Calculated properties

pristine (100) surface of TiN, reaction RuO4 → RuO3* + O* at a full inhibitor layer of diethyl sulfide (bound by Et2S → C2H5S* + C2H5*; 2.2 per nm²), 1.78 nm² slab cell, gas phase at 10 Pa by transition-state theory on rev-vdW-DF2//r2SCAN+rVV10 (remark: not checked against measurements; an unconfirmed saddle; its electronic state is in doubt; other bonds change too; with estimated vibrations) → log10 of the net rate per site in s⁻¹, ignoring competing reactions (150 °C) 4.3, log10 of the net rate per site in s⁻¹, ignoring competing reactions (250 °C) 4.2, log10 of the net rate per site in s⁻¹, ignoring competing reactions (350 °C) 4.2
amorphous SiO2 with 4.1 OH/nm², reaction O-H* + MoCl5 → O-MoCl4* + HCl at a full inhibitor layer of benzoic acid (bound by PhCOOH + OH* → C7H5O2* + H2O; 3.4 per nm²), 1.45 nm² slab cell, gas phase at 10 Pa by transition-state theory on optB88-vdW//r2SCAN+rVV10 (remark: not checked against measurements; a higher saddle may lie on the way; one patch of a glass that a learned potential made; the slab has a lower form; with estimated vibrations) → log10 of the net rate per site in s⁻¹, ignoring competing reactions (250 °C) -20.9, log10 of the net rate per site in s⁻¹, ignoring competing reactions (400 °C) -16.4, log10 of the net rate per site in s⁻¹, ignoring competing reactions (550 °C) -13.5